| Compound | System | Functional | Remark | Result |
|---|---|---|---|---|
| adsorbate-free Ta (110) facet | C atom (in C5H12AlO; bonded to 3 H and C) of reacted AlMe2(OiPr) (split into C5H12AlO (on Ta) and H (on Ta)), coverage 0.81 per nm² | r²SCAN ΔSCF on r²SCAN+rVV10 geometries | not checked against measurements; other products may be lower | core-level C 1s binding-energy shift (relative to C bonded to 3 H and C in gaseous AlMe2(OiPr), after adding the adsorbate-free surface's work function) -0.18 eV; initial-state part of the C 1s shift (relative to C bonded to 3 H and C in gaseous AlMe2(OiPr), after adding the adsorbate-free surface's work function) 1.80 eV; final-state (screening) part of the C 1s shift (relative to C bonded to 3 H and C in gaseous AlMe2(OiPr), after adding the adsorbate-free surface's work function) -1.98 eV |
| H interstitial in amorphous Ga-Zn-O (Ga:Zn = 1:2) | 156-atom sample no. 3 | DD-PBE0 + transition-state theory with r²SCAN prefactors | a learned potential made the glass; the activation energy is too high, to judge by measurements | common logarithm of the defect's diffusion coefficient in cm² s⁻¹, charge state +1, 100 °C -19.2; common logarithm of the defect's diffusion coefficient in cm² s⁻¹, charge state +1, 200 °C -15.4 |
| substitutional Nb on the N site (Nb_N) in freestanding monolayer h-BN | - | rev-vdW-DF2 | the conduction band edge is a weakly bound state; such values missed their lab check | double donor level (+/2+) below E_c 6.31 eV |
| reaction MoHCp(CO)3* + O* → MoH(cyclo[CCHCHCHCH])(CO)3* + OH* on Mo(110) | - | harmonic transition-state theory on r²SCAN+rVV10//rev-vdW-DF2 | the same calculation in rev-vdW-DF2 missed its lab check on barriers; an adsorbate's ring lies on the surface, and has nearly left its metal; a much lower path may exist | log10(k_rev/s⁻¹) at 300 °C, per site at unit coverages -5.4 |